Calculated properties

Task: estimate the scalar-relativistic r2SCAN result for a two-atom system of uncharged Co and Sr in free space (lowest electronic state found, spin-unrestricted).
Answer: ⟨S²⟩ at 0.25 Å 0.76, ⟨S²⟩ at 0.3 Å 0.76, ⟨S²⟩ at 0.35 Å 0.76, ⟨S²⟩ at 0.4 Å 3.76, ⟨S²⟩ at 0.45 Å 3.75 and ⟨S²⟩ at 0.5 Å 0.81

Q: What does scalar-relativistic r2SCAN give for a two-atom system of uncharged K and Ta in free space (lowest electronic state found, spin-unrestricted)?
A: The ⟨S²⟩ at 0.3 Å is 2.01, the ⟨S²⟩ at 0.35 Å is 2.01, the ⟨S²⟩ at 0.4 Å is 2.05, the ⟨S²⟩ at 0.45 Å is 2.04, the ⟨S²⟩ at 0.5 Å is 2.03 and the ⟨S²⟩ at 0.6 Å is 2.01.

Q: What does scalar-relativistic r2SCAN give for a two-atom system of uncharged Mg and Re in free space (lowest electronic state found, spin-unrestricted)?
A: The ⟨S²⟩ at 0.25 Å is 0.76, the ⟨S²⟩ at 0.3 Å is 0.76, the ⟨S²⟩ at 0.35 Å is 0.76, the ⟨S²⟩ at 0.4 Å is 0.76, the ⟨S²⟩ at 0.45 Å is 0.75 and the ⟨S²⟩ at 0.5 Å is 0.88.

Q: What does scalar-relativistic r2SCAN give for an isolated pair of neutral Al and Ta atoms (lowest electronic state found, spin-unrestricted)?
A: The ⟨S²⟩ at 0.6 Å is 2.14, the ⟨S²⟩ at 0.7 Å is 2.04, the ⟨S²⟩ at 0.8 Å is 2.02, the ⟨S²⟩ at 0.9 Å is 2.02, the ⟨S²⟩ at 1 Å is 2.12 and the ⟨S²⟩ at 1.1 Å is 2.09.

Q: What does scalar-relativistic r2SCAN give for a free pair of neutral titanium atoms (lowest electronic state found, spin-unrestricted)?
A: The ⟨S²⟩ at 0.5 Å is 0.00, the ⟨S²⟩ at 0.6 Å is 0.00, the ⟨S²⟩ at 0.7 Å is 0.00, the ⟨S²⟩ at 0.8 Å is 0.00, the ⟨S²⟩ at 0.9 Å is 2.01 and the ⟨S²⟩ at 1 Å is 1.00.

Task: estimate the scalar-relativistic r2SCAN result for a two-atom system of uncharged B and C in free space (lowest electronic state found, spin-unrestricted).
Answer: ⟨S²⟩ at 0.05 Å 0.75, ⟨S²⟩ at 0.07 Å 0.75, ⟨S²⟩ at 0.1 Å 0.75, ⟨S²⟩ at 0.125 Å 0.75, ⟨S²⟩ at 0.15 Å 0.75 and ⟨S²⟩ at 0.2 Å 0.75

Q: What does scalar-relativistic r2SCAN give for a two-atom system of uncharged Mg and Bi in free space (lowest electronic state found, spin-unrestricted)?
A: The ⟨S²⟩ at 1.2 Å is 0.77, the ⟨S²⟩ at 1.3 Å is 0.77, the ⟨S²⟩ at 1.4 Å is 0.77, the ⟨S²⟩ at 1.5 Å is 0.77, the ⟨S²⟩ at 1.6 Å is 0.77 and the ⟨S²⟩ at 1.8 Å is 0.78.

Task: estimate the scalar-relativistic r2SCAN result for a two-atom system of uncharged Al and Ga in free space (lowest electronic state found, spin-unrestricted).
Answer: ⟨S²⟩ at 1.1 Å 2.02, ⟨S²⟩ at 1.2 Å 2.02, ⟨S²⟩ at 1.3 Å 2.02, ⟨S²⟩ at 1.4 Å 2.02, ⟨S²⟩ at 1.5 Å 2.03 and ⟨S²⟩ at 1.6 Å 2.03

Q: What does scalar-relativistic r2SCAN give for a free pair of neutral tellurium atoms (lowest electronic state found, spin-unrestricted)?
A: The ⟨S²⟩ at 1.4 Å is 2.01, the ⟨S²⟩ at 1.5 Å is 2.01, the ⟨S²⟩ at 1.6 Å is 2.01, the ⟨S²⟩ at 1.8 Å is 2.01, the ⟨S²⟩ at 2 Å is 2.01 and the ⟨S²⟩ at 2.2 Å is 2.01.

Task: estimate the scalar-relativistic r2SCAN result for a free pair of neutral palladium atoms (lowest electronic state found, spin-unrestricted).
Answer: ⟨S²⟩ at 1.4 Å 2.01, ⟨S²⟩ at 1.5 Å 0.00, ⟨S²⟩ at 1.6 Å 0.00, ⟨S²⟩ at 1.8 Å 2.01, ⟨S²⟩ at 2 Å 2.01 and ⟨S²⟩ at 2.2 Å 2.00

Task: estimate the scalar-relativistic r2SCAN result for a two-atom system of uncharged Ge and Hg in free space (lowest electronic state found, spin-unrestricted).
Answer: ⟨S²⟩ at 0.8 Å 0.00, ⟨S²⟩ at 0.9 Å 0.00, ⟨S²⟩ at 1 Å 2.01, ⟨S²⟩ at 1.1 Å 2.01, ⟨S²⟩ at 1.2 Å 2.01 and ⟨S²⟩ at 1.3 Å 2.01

Q: What does scalar-relativistic r2SCAN give for an isolated pair of neutral C and In atoms (lowest electronic state found, spin-unrestricted)?
A: The ⟨S²⟩ at 1 Å is 0.75, the ⟨S²⟩ at 1.1 Å is 0.75, the ⟨S²⟩ at 1.2 Å is 0.76, the ⟨S²⟩ at 1.3 Å is 0.76, the ⟨S²⟩ at 1.4 Å is 0.76 and the ⟨S²⟩ at 1.5 Å is 0.77.

Task: estimate the scalar-relativistic r2SCAN result for an isolated pair of neutral In and Lu atoms (lowest electronic state found, spin-unrestricted).
Answer: ⟨S²⟩ at 2.6 Å 2.13

Q: What does scalar-relativistic r2SCAN give for a two-atom system of uncharged Na and Ag in free space (lowest electronic state found, spin-unrestricted)?
A: The ⟨S²⟩ at 0.5 Å is 2.08, the ⟨S²⟩ at 0.6 Å is 2.02, the ⟨S²⟩ at 0.7 Å is 2.07, the ⟨S²⟩ at 0.8 Å is 2.05, the ⟨S²⟩ at 0.9 Å is 2.02 and the ⟨S²⟩ at 1 Å is 2.00.

Q: What does scalar-relativistic r2SCAN give for a two-atom system of uncharged Ar and Xe in free space (lowest electronic state found, spin-unrestricted)?
A: The ⟨S²⟩ at 1.2 Å is 2.00, the ⟨S²⟩ at 1.3 Å is 2.00, the ⟨S²⟩ at 1.4 Å is 0.00, the ⟨S²⟩ at 1.5 Å is 0.00, the ⟨S²⟩ at 1.6 Å is 0.00 and the ⟨S²⟩ at 1.8 Å is 0.00.

Q: What does scalar-relativistic r2SCAN give for a two-atom system of uncharged B and Al in free space (lowest electronic state found, spin-unrestricted)?
A: The ⟨S²⟩ at 0.7 Å is 2.01, the ⟨S²⟩ at 0.8 Å is 2.01, the ⟨S²⟩ at 0.9 Å is 2.01, the ⟨S²⟩ at 1 Å is 2.01, the ⟨S²⟩ at 1.1 Å is 2.01 and the ⟨S²⟩ at 1.2 Å is 2.02.